DFT results

monoclinic Co4Al5Si (C2/m) by hybrid DFT (HSE06) (remark: doubtful: it includes the strain energy of another functional's geometry) -> formation energy from the elements -0.3 eV atom⁻¹
cubic GdNi4In (F-43m) by r2SCAN-L (remark: doubtful: it includes the strain energy of another functional's geometry) -> formation energy from the elements -0.4 eV atom⁻¹
CuAgHgSnS2Se2 (P1) by DFT (PBEsol) -> formation energy from the elements -0.2 eV atom⁻¹
orthorhombic Ti5NbC2As2 (Amm2) by mBEEF (remark: doubtful: it includes the strain energy of another functional's geometry) -> formation energy from the elements -0.9 eV atom⁻¹
tetragonal Y4AgIn (P4/mmm) by OFR2 (remark: doubtful: it includes the strain energy of another functional's geometry) -> formation energy from the elements -0.3 eV atom⁻¹
orthorhombic Ni3AuIn8 (Ibam) by SevenNet-l3i5 (machine-learned potential) -> formation energy from the elements -0.1 eV atom⁻¹
La3NiInS7 (P63) by DFT (r2SCAN) (remark: not the ground state) -> formation energy from the elements -1.8 eV atom⁻¹
RbAgAu2Se2 (C2/m) by PET-OMat-S+D3(BJ) (machine-learned potential) (remark: doubtful: it relaxed to a cell whose proportions differ from the given one's by over 8%) -> formation energy from the elements -0.4 eV atom⁻¹
orthorhombic ScGe2 (Cmcm) by BEEF-vdW (remark: doubtful: it includes the strain energy of another functional's geometry) -> formation energy from the elements -0.5 eV atom⁻¹
monoclinic HfTe3 (P21/m) by rev-vdW-DF2 -> formation energy from the elements -0.7 eV atom⁻¹
monoclinic Cr2AsPS8 (Cm) by SCAN+rVV10 -> formation energy from the elements -0.6 eV atom⁻¹
Sn2SSe3 (P-1) by rev-vdW-DF2 -> formation energy from the elements -0.4 eV atom⁻¹
monoclinic AuCNS (C2/c) by OFR2 (remark: doubtful: it includes the strain energy of another functional's geometry) -> formation energy from the elements 0.3 eV atom⁻¹
TiVRhGa (F-43m) by DFT (LDA) (remark: doubtful: it includes the strain energy of another functional's geometry) -> formation energy from the elements -0.5 eV atom⁻¹
monoclinic InGa4Al (C2/m) by WC (remark: doubtful: it includes the strain energy of another functional's geometry) -> formation energy from the elements 0.1 eV atom⁻¹
B19 WIr (Pmma) by DFT (PBEsol) -> formation energy from the elements -0.3 eV atom⁻¹